Simulation summary

Q: What does r2SCAN meta-GGA give for an Ag-for-Al substitution in Ni2Al3 (space group P-3m1, no. 164) (the lowest of the inequivalent sites)?
A: The QTAIM atomic charge q(Ag) is -0.69 e, the Ag magnetic moment is 0 μB, the Ω_rel is 3.8 Å^3, the minimum Ag-Ni distance is 2.54 angstrom and the minimum Ag-Al distance is 2.66 angstrom.